α-Al2O3 (space group R-3c), interstitial W, net spin 1 μB at charge +5 and 0 μB at charge +4
functional: r²SCAN
remark: one charge is never the lowest (negative U); the same atoms are lower as another defect; it has rearranged away from the named sites; a lower electronic state was found; an unsure charge correction; such energies were too low in their lab check
vertical emission energy for recombination of a conduction band electron with the defect in charge state +5: 3.48 eV
vertical absorption energy for exciting an electron from the defect at charge +4 to the conduction band: 7.02 eV
vertical emission energy for radiative hole capture at charge state +4: 0.13 eV
vertical photoionisation energy for hole release from charge state +5: 3.67 eV

wurtzite GaN (space group P63mc), S on N's site next to a vacancy of Ga, net spin 2 μB at charge 0 and 1 μB at charge -1
functional: HISS
remark: such values missed their lab check
vertical emission energy for recombination of a conduction band electron with the defect in charge state 0: 1.39 eV
vertical absorption energy for exciting an electron from the defect at charge -1 to the conduction band: 2.79 eV
vertical emission energy for radiative hole capture at charge state -1: 1.27 eV
vertical photoionisation energy for hole release from charge state 0: 2.67 eV